Simulation summary

Calculations on thermal ALD of Pt on Pt(111) from Pt(CH2CHCH2)2, then (CH3)2NNH2 (doses: 10 Pa for 2 s then 100 Pa for 10 s, with 5 s purges) with a mean-field microkinetic model on r2SCAN+rVV10//rev-vdW-DF2 (worse than guessing on published processes) (remark: this model missed its lab check; the precursor already loosens a ligand as it lands; the model has no sink for the precursor's carbon, so any that stays limits growth; no growth of Pt, with solid C favoured; that may be false, as this functional puts deposition too far uphill; a gap in growth may be false, as a full layer can jam in the model) yield a net number of Pt atoms deposited per unit area per cycle at 300 °C of 0.00 atoms/nm².
With a mean-field microkinetic model on rev-vdW-DF2 (worse than guessing on published processes), we obtain for thermal ALD of PtSi on Si-terminated PtSi(011) (axes b < a < c) from Pt(MeCp)(CH3)3, then SiH3Cl (doses: 10 Pa for 2 s then 100 Pa for 10 s, with 5 s purges) (remark: this model missed its lab check; growth from the precursor alone may be false; the model has no sink for the precursor's carbon, so any that stays limits growth; saturation is unsure, as dense layers rebuild the surface; no growth of PtSi; that may be false, as this functional puts deposition too far uphill) a net number of Pt atoms deposited per unit area per cycle at 100 °C of 0.00 atoms/nm² and a net number of Si atoms deposited per unit area per cycle at 100 °C of 0.00 atoms/nm².